DFT results

Task: estimate the HSE06 at r²SCAN's lattice result for a complex of hydrogen at an interstitial site and a nitrogen substitutional in cubic C in Fd-3m, cubic (charge 0, C3v symmetry, local vibrational mode: the 2nd highest of 2, a bend or wag of H across its bonds to C and N, 2-fold degenerate).
Answer: ν_harm 1454 cm⁻¹

Task: estimate the HSE06 result for wurtzite GaN with Zn on 8.33% of the cation sites and Si on 8.33% of the cation sites (stress-free, one quasi-random Ga40Zn4Si4N48 cell) (remark: not checked against measurements).
Answer: c-axis longitudinal acoustic velocity with piezoelectric stiffening 8.19 km s⁻¹

Q: What does r²SCAN with spin–orbit coupling give for hexagonal Mg2Ga in P-62c, hexagonal (after r2SCAN structural relaxation)?
A: The average Fermi velocity is 7.16 ×10⁵ m/s.

Task: estimate the one-shot HSE06 on r²SCAN+rVV10 orbitals and geometries result for a free-standing (111) film of 2 cation layers cut from polar orthorhombic (Pca21) HfO2 (polar axis c, with 1 × (F⁻ added on the positive face and O replaced by F on the negative face) per 45 Å² cell) (remark: not checked against measurements; the k-mesh can miss a band edge).
Answer: ionization potential of the positively poled surface 8.41 eV, E_vac − E_VBM at the negative polar surface 7.78 eV, E_ea (positively polarised face) 2.60 eV, electron affinity (negative polarization face) 1.97 eV and calculated E_gap (counting any surface states) 5.82 eV

Task: estimate the r2SCAN result for an In atom (neighbours O at 2.05, 2.05 and 2.14 Å; nearest metal Zn at 3.34 Å; 1.96 Å from the defect) with the most spin in its sphere at an O vacancy holding one H (charge 0; as H on metal; the missing O was bonded to 2 In and 2 Zn; nearest metals In at 2.0 Å, Zn at 2.0 Å, In at 2.2 Å, Zn at 2.7 Å and Ga at 3.6 Å) in a-In–Ga–Zn–O with cation ratio In:Ga:Zn = 5:1:6 (remark: a learned potential made the glass; this form is never the stable one in HSE06).
Answer: s-projected atomic spin population (PAW sphere) 0.149 electrons, α minus β p-electron population in the atom's PAW sphere 0.117 electrons and net spin of d character in the atom's projector augmented-wave sphere -0.004 electrons

Q: What does r²SCAN-D4//ωB97X-D3(BJ) give for electron-impact cracking of InF(OH)2 gas to In(OH)2⁺ + F + 2e⁻ (remark: not checked against measurements)?
A: The thermochemical threshold at 0 K is 12.29 eV.

Q: What does scalar-relativistic r²SCAN give for the strontium–rhodium neutral-atom pair in isolation (lowest state found, positive when the dipole vector (− to +) points toward Rh)?
A: The dipole moment at R = 0.7 Å is -3.39 D, the dipole moment at R = 0.8 Å is -2.05 D, the dipole moment at R = 0.9 Å is -1.87 D, the dipole moment at R = 1 Å is -2.43 D, the dipole moment at R = 1.1 Å is -3.03 D and the dipole moment at R = 1.2 Å is -3.62 D.

Task: estimate the transition-state theory with Eckart tunneling on r²SCAN-D4//ωB97X-D3(BJ) result for the addition reaction MoO2Cl2 + H2 → Mo(OH)2Cl2 in the gas phase (remark: not checked against measurements; needs a change of spin, so may be far slower; may be far slower at low pressure; a path in another spin may be far faster).
Answer: log10(k_∞/cm³ molecule⁻¹ s⁻¹) at 100 °C on the singlet surface -38.0, log10(k_∞/cm³ molecule⁻¹ s⁻¹) at 200 °C on the singlet surface -33.4, log10(k_∞/cm³ molecule⁻¹ s⁻¹) at 300 °C on the singlet surface -30.0 and log10(k_∞/cm³ molecule⁻¹ s⁻¹) at 400 °C on the singlet surface -27.4

Task: estimate the PBEsol result for wurtzite AlN alloyed with Sr and Hf at 25% and 25% of the cation sites, respectively (zero external stress, random alloy modelled by one Al24Sr12Hf12N48 SQS) (remark: the same calculation in r2SCAN+rVV10 missed its lab check).
Answer: kt² 12.9 %

Q: What does scalar-relativistic r²SCAN give for the fluorine–neon neutral-atom pair in isolation (lowest-lying state found, rV(r)/(Z_1Z_2) in atomic units) (remark: not checked against measurements)?
A: The V(r)/[Z₁Z₂e²/(4πε₀r)] at a separation of 0.7 Å is 0.0400, the V(r)/[Z₁Z₂e²/(4πε₀r)] at a separation of 0.8 Å is 0.0279, the V(r)/[Z₁Z₂e²/(4πε₀r)] at a separation of 0.9 Å is 0.0208, the V(r)/[Z₁Z₂e²/(4πε₀r)] at a separation of 1 Å is 0.0167, the V(r)/[Z₁Z₂e²/(4πε₀r)] at a separation of 1.1 Å is 0.0128 and the V(r)/[Z₁Z₂e²/(4πε₀r)] at a separation of 1.2 Å is 0.00871.

Q: What does r²SCAN-D4//ωB97X-D3(BJ) give for the reactant complex of the gas-phase oxygen transfer MoO3 + CO → MoO2 + CO2 (singlet) (remark: not checked against measurements)?
A: The H(298 K) − ΣH(free reactants, 298 K) is -130.3 kJ mol⁻¹.

Task: estimate the HSE06-D3//r²SCAN+rVV10 result for Ru(EtCp)2 adsorbed on bare α-Al2O3(0001) (adsorbed without dissociation, 0.73/nm²) (remark: not checked against measurements).
Answer: adsorption energy, defined as E(adsorbate/surface) − E(surface) − E(free adsorbate) -2.02 eV

Q: What does transition-state theory on optB88-vdW//r²SCAN+rVV10 give for the reaction HfCl4 → HfCl3* + Cl* at a full inhibitor layer of bis(dimethylamino)dimethylsilane (bound by SiMe2(NMe2)2 + H* → SiC4H12N* + C2H7N; 1.4 per nm²) on Cu2O(100) with a bridging OH density of 5.6 nm⁻², as a model of the native oxide on Cu (1.43 nm² surface unit cell, gas-phase pressure of 10 Pa) (remark: not checked against measurements; in the adsorbed product the ligand only bridges to the surface; no saddle was found; the product can fall back, so it assumes a further step that takes 1 s; the products lie above the transition state; with estimated vibrations)?
A: The log10 of the site-normalised net rate (s⁻¹) at 150 °C, parallel reactions not considered is -2.3, the log10 of the site-normalised net rate (s⁻¹) at 250 °C, parallel reactions not considered is -1.7 and the log10 of the site-normalised net rate (s⁻¹) at 350 °C, parallel reactions not considered is -2.9.

Q: What does r2SCAN give for Pt on Al's site in GaAl7N8 in Cm (an ordered alloy, on the 2a site with 4 N neighbours at a mean 1.90 Å)?
A: The shortest Pt–N separation, defect charge -3 is 2.12 Å and the off-center distance of the Pt dopant, charge state -3 is 0.58 Å.

Q: What does B2GP-PLYP-D3(BJ)//ωB97X-D3(BJ) give for the gas-phase dissociative electron attachment e⁻ + In(C5Me5)Me2 → In(C5Me5)Me⁻ (rearranged) + CH3 (remark: not checked against measurements; a structure keeps a stray imaginary mode)?
A: The thermochemical threshold at 0 K is 0.71 eV.

Q: What does r2SCAN give for interstitial Ta in wurtzite GaN in P63mc (in its lowest form at each charge) (remark: the same atoms are lower as another defect; not checked against measurements)?
A: The min eig(P_ij), elastic dipole tensor, q = +3, E_F − E_VBM = 0 (positive for expansion) is 21.7 eV, the middle of the three eigenvalues of the elastic dipole P, charge state q = +3, Fermi level pinned at the VBM, P > 0 for expansion is 32.9 eV and the most positive principal value of the elastic dipole tensor for charge state +3, Fermi level pinned at the VBM (positive for an expansive defect) is 33.5 eV.

Q: What does RPBE//rev-vdW-DF2 give for CH3C(CH)CHC(CH2)CH2(ads) on Ru(10-15) (remark: the same calculation in rev-vdW-DF2 missed its lab check)?
A: The formation energy ΔE_f with respect to gaseous CH4 and H2 is 7.11 eV.

Q: What does r2SCAN give for a manganese dopant on a silicon site in β-Si3N4 (spin magnetic moments of 2 and 3 μB in charge states +1 and 0, respectively) (remark: this method missed its lab check)?
A: The trap level E_t − E_v (0/+1) is 0.49 eV and the trap depth E_c − E_t (0/+1) is 4.50 eV.

Task: estimate the r²SCAN with HSE06 band edges result for a scandium dopant on a carbon site in 3C-SiC (remark: less sure for a partly filled d or f shell; an unsure finite-size correction; this method missed its lab check).
Answer: trap level E_t − E_v (+2/+3) 0.79 eV and trap depth E_c − E_t (+2/+3) 1.43 eV

Q: What does ωB97M-V/SMD//B3LYP-D4 give for Ge–Si bond cleavage in GeH(GeH3)(SiH3)-SiH3 (a cluster model of SiGe) by F⁻ in aqueous solution (reactants plus 3 explicit H2O, etchant conc. 1 M, direct non-adduct route) (remark: this method missed its lab check)?
A: The Gibbs free energy of the reactant complex relative to the separated reactants at 25 °C is 34.5 kJ mol⁻¹, the Gibbs energy of the first intermediate relative to the separated reactants (with the bond broken and a new group on the center, 25 °C) is 166.3 kJ/mol, the ΔG(IM2) relative to isolated reactants (bond cleaved, new group on central atom, T = 25 °C) is 167.8 kJ mol⁻¹, the relative Gibbs energy of the third transition state (hydrogen transfer, 25 °C, separated reactants = 0) is 175.6 kJ mol⁻¹ and the ΔG_PC relative to isolated reactants (T = 25 °C) is 59.7 kJ mol⁻¹.

Q: What does harmonic transition-state theory on rev-vdW-DF2 give for the reaction SiH2F* → SiHF* + H* on Si/Ti-terminated Ti5Si3(0001) (remark: this method missed its lab check on barriers; the program warned about an electronic state)?
A: The log10(k_f/s⁻¹) at 200 °C is 7.9, the log10(k_f/s⁻¹) at 300 °C is 8.8, the log10(k_f/s⁻¹) at 400 °C is 9.4 and the log10 of the reverse rate coefficient in s⁻¹ per surface site at 300 °C, for unit coverages of the reacting species is 2.9.

Task: estimate the r²SCAN+rVV10 result for SiCl2 adsorbed on bare Ir(111) (coverage 0.98 per nm², intact) (remark: a lower site may have been missed; at best metastable, as a reacted form is lower in r2SCAN+rVV10).
Answer: length of the shortest adsorbate-to-surface Si-Ir bond 2.30 Å, length of the shortest adsorbate-to-surface Cl-Ir bond 2.55 Å and largest change in silicon-chlorine bond length on adsorption 0.086 Å

Q: What does binary-encounter-Bethe (BEB) theory on Hartree-Fock orbitals with an ωB97M-V threshold give for gaseous PtCl(CO) (name: carbonylchloroplatinum) (remark: not checked against measurements; Hartree-Fock's electronic state may differ from DFT's)?
A: The total electron-impact ionization cross section at 12 eV is 0.460 Å², the total electron-impact ionization cross section at 15 eV is 1.75 Å², the total electron-impact ionization cross section at 20 eV is 4.11 Å², the total electron-impact ionization cross section at 30 eV is 7.57 Å², the total electron-impact ionization cross section at 50 eV is 10.5 Å² and the total electron-impact ionization cross section at 70 eV is 11.2 Å².

Task: estimate the B3LYP-D4/C-PCM with no outer waters result for the aqueous species LaF6³⁻ (octahedral structure, 2S + 1 = 1).
Answer: lanthanum–fluorine bond length 2.397 Å

Q: What does rev-vdW-DF2 give for an ordered monolayer of the phosphonic acid C12H27O3P (R-PO(OH)2 → RPO3* + H2, R = dodecyl) on pristine Cu(111) (4.55 molecules/nm², 1 per cell)?
A: The tail gauche bond count is 0 per cell, the mean number of adsorbate–substrate bonds is 6 per molecule and the avg. bond length, adsorbate O to substrate Cu is 2.10 Å.

Task: estimate the DD-r²SCAN result for interstitial Sc in diamond cubic Si in Fd-3m (in its lowest form at each charge) (remark: the spin is unsure).
Answer: trap level E_t − E_v (+1/+2) 0.47 eV, pressure coefficient of the (+2/+1) transition level relative to the valence band maximum -14 meV/GPa and pressure coefficient of the (+2/+1) transition level relative to the conduction band, as depth below the CBM -3 meV/GPa
Measurements on Si (Fd-3m) find a defect level below the conduction band of 0.5 eV (for Sc, double donor, interstitial).

Task: estimate the r²SCAN with half a core hole result for an O atom (neighbours Ga at 1.87 Å (which has 5 O), Zn at 1.96 Å (4 O), In at 2.10 Å (5 O)) in amorphous InGaZnO4 of low density (5.24 g/cm³) (defect-free, quenched sample 4, 1 eV broadening, energy scale calibrated to ZnO's measured peak) (remark: such values missed their lab check; a learned potential made the glass).
Answer: O K-edge XANES onset energy at σ = 0.25 Mb 531.64 eV, centre of gravity of the oxygen K-edge X-ray absorption spectrum over 528–548 eV 538.89 eV, O K-edge NEXAFS peak position (1st of 3) 535.5 eV, energy of the 2nd of 3 peaks in the O K-edge XANES 538.8 eV and photon energy at the 3rd of 3 O K-edge absorption maxima 542.6 eV

Q: What does HSE06 give for a nitrogen dopant on an oxygen site in zircon-type HfSiO4 (charge +2, spin 1/2, about C1 symmetry, nucleus: N with 1 O at 1.41 Å, 1 Si at 1.84 Å and 1 Hf at 2.19 Å, part of the defect and with the most spin) (remark: a lower, rearranged state exists)?
A: The isotropic part of the nitrogen-14 hyperfine tensor is 38.9 MHz, the b(¹⁴N) in A∥ = a + 2b is 42.5 MHz, the ¹⁴N nuclear quadrupole coupling constant is -6.60 MHz, the asymmetry of the EFG tensor is 0.63, the Voronoi spin population of the atom is 0.803 electrons and the s-projected spin magnetization within the atom's PAW sphere is 0.024 electrons.

Task: estimate the ωB97X-D3(BJ) result for gaseous FeI2(CO)⁻ (quartet, anion of: carbonyldiiodoiron).
Answer: q_Hirshfeld(Fe) 0.07 e, Hirshfeld partial charge on each iodine atom -0.44 e, total Hirshfeld charge of the carbon monoxide ligand -0.18 e, integrated spin density on the Fe atom (Hirshfeld partitioning) 3.04, Hirshfeld spin population on each I atom 0.08 and integrated spin density on the CO ligand (Hirshfeld partitioning) -0.20

Task: estimate the PBE0-D3(BJ)//ωB97X-D3(BJ) result for the gas-phase dissociative electron attachment e⁻ + SiH2(NMe3) → SiH(NMe3) + H⁻ (remark: not checked against measurements).
Answer: thermochemical threshold at 0 K 2.57 eV

Task: estimate the r2SCAN result for an In atom (bonded to 5 O; 2.52 Å from the defect) at interstitial H (charge -1; as a hydroxyl; nearest metals Zn at 2.3 Å, Ga at 2.5 Å, In at 2.5 Å, Zn at 2.7 Å and Ga at 2.8 Å) in amorphous In-Ga-Zn oxide (In:Ga:Zn = 4:1:1) (remark: not checked against measurements; a learned potential made the glass; it may ionize in a larger cell; metals trap two of the electrons, and in HSE06 such forms are almost never as stable as charge +1; without the cell's charged background, about 0.2 eV higher per unit of positive charge; with the core hole its sign may differ).
Answer: initial-state contribution to the In 1s binding energy shift from the average over In atoms in the defect-free film 0.18 eV and initial-state ΔBE(In 1s) vs. the same atom without the defect -0.07 eV

Task: estimate the PBEsol on r²SCAN+rVV10 geometries result for a free-standing (100) film of 6 cation layers cut from non-polar orthorhombic (Pbcn) Hf0.5Zr0.5O2 (indexed on a 4.9 × 5.7 × 5.2 Å cell, Hf and Zr in alternate planes, in-plane lattice relaxed, with areas as cut, bare) (remark: not checked against measurements).
Answer: specific surface energy (mean of both faces) 1.79 J m-2, excess energy over the monoclinic bulk crystal (space group P21/c) 697.2 meV per cation, total energy of the corresponding bulk phase relative to the bulk m-phase (P21/c) 146.2 meV per cation and unsigned vacuum potential jump ΔV_vac between opposite faces 0.00 eV